Calculated properties

crystal	space group	method	average volume per atom [Å³/atom]
intermetallic Ta5Bi	Cmmm, No. 65	r2SCAN+D3(BJ)-ATM	19
Sc2NS	R3m, No. 160	AM05	14
Ag4S3 (silver sulfide)	I41/amd, No. 141	MACE-MPA-0 (machine-learned potential)	25
intermetallic Zr2InAl	P4/mmm, No. 123	r²SCAN	21